Simulation summary

At the rev-vdW-DF2 level, the reaction RhCp(CO)2(g) + 25/2 O3(g) → Rh(s) + 5 CO2(g) + 2 CO(g) + 25/2 O2(g) + 5/2 H2O(g) (remark: this method missed its lab check, putting depositions too far uphill) shows a reaction energy from total electronic energies of -41.46 eV, a Δ_rG at 200 °C, p_i = 1 bar for every gas of -47.09 eV, a Δ_rG at 300 °C, p_i = 1 bar for every gas of -48.30 eV and a Δ_rG at 400 °C, p_i = 1 bar for every gas of -49.47 eV.
According to rev-vdW-DF2 on r2SCAN+rVV10 geometries, one H2O molecule in BSG oxide with a 4:15 B-to-Si atomic ratio (simulation cell Si30B8O72) (closest guest–host pair H···O at 1.78 Å, in one cell's bottleneck centred 2.09 Å from the nearest atom of the glass without the guest) (remark: not checked against measurements; the glass is a bond-switching model; what the saddle joins is unconfirmed; the barrier is only a lower bound for its path; a lower path may be missing) has a permeation barrier (highest point on the lowest-barrier path through the glass, relative to the free gas) of 0.24 eV and an E_a for diffusion (highest transition state on the easiest route through the glass vs. the most stable site) of 0.69 eV.
At the PBE0-D3(BJ) on r2SCAN+rVV10 geometries level, the reaction Si-H + HBr → Si-Br + H2 of one molecule with one Si-H bond in amorphous hydrogenated silicon with 10 at.% hydrogen content (simulated as H12Si108) (one 1.5 Å bond taken for a low-energy product, attacked Si (1 H and 3 Si neighbours) and leaving H (1 Si neighbours)) (remark: a learned potential made the glass) shows a computed Γ-point band gap of the cell before the molecule is introduced of 2.23 eV, a computed supercell band gap at Γ with the unreacted molecule nearby of 2.23 eV, a computed Γ-point band gap of the cell at the transition state of 2.13 eV and a computed E_g (supercell, Γ, product state) of 2.21 eV.
According to r2SCAN, ruthenium monosilicide [Pm-3m] (under uniaxial compression along [100], all other stress components relaxed) has a true compressive stress at 0.8% compression of 3.95 GPa, a true compressive stress at 2% compression of 10.3 GPa, a true compressive stress at 4% compression of 22.2 GPa, a true compressive stress at 6% compression of 35.8 GPa, a true compressive stress at 8% compression of 50.6 GPa and a true compressive stress at 10% compression of 66.1 GPa.
At the harmonic transition-state theory on rev-vdW-DF2 level, the reaction Mo((CH3)3CN)2(N(CH3)2)2* → Mo((CH3)3CN)(N(CH3)2)2* + (CH3)3CN* on Mo/Si-terminated tetragonal MoSi2(110) (remark: this method missed its lab check on barriers) shows a log₁₀ of the forward rate constant k_f (s⁻¹) at 200 °C of 7.3, a log₁₀ of the forward rate constant k_f (s⁻¹) at 300 °C of 8.2, a log₁₀ of the forward rate constant k_f (s⁻¹) at 400 °C of 8.8, a log10 of the reverse rate coefficient in s⁻¹ per surface site at 300 °C, for unit coverages of the reacting species of -9.0 and a base-10 logarithm of the reactive sticking coefficient at 300 °C of 0.0.
According to r2SCAN on HSE06 geometries, La on Hf's site next to Mg on Hf's site in HfO2 [Pca21] (charge 0, spin 1/2, about C1 symmetry, nucleus: Hf with 7 O at 2.02 to 2.25 Å, 4.59 Å from the atom with the most spin) (remark: the electron may be partly the host's own) has a net spin within the atom's Voronoi cell of 0.002 electrons.
At the B3LYP-D4/C-PCM level, the second intermediate in the aqueous cleavage of the Si-O bond of Si(NH2)3-OSiH3 (a cluster model of silicon oxynitride) by F⁻ with NH4⁺ (3 further explicit waters, etchant at 1 mol/L, its parts already together, associative path; at this point: adduct) shows a Si–O distance to the leaving group of 1.663 Å.
According to DD-PBE0 on HSE06 geometries, Nb on Zr's site next to interstitial F in monoclinic ZrO2 [P21/c] (charge +1, spin 1/2, about C1 symmetry, nucleus: Zr with 7 O at 2.07 to 2.29 Å and 1 F at 2.25 Å, 2.22 Å from the atom with the most spin) (remark: a lower, rearranged state exists) has an e²qQ/h (⁹¹Zr) of 25.4 MHz and a net spin within the atom's Voronoi cell of -0.003 electrons.